First-principles data

PBEsol run on Si: silicon with 1 Al and 1 F added, in charge state +1, structure 2f0418 finished: total energy change from the initial state = -0.12 eV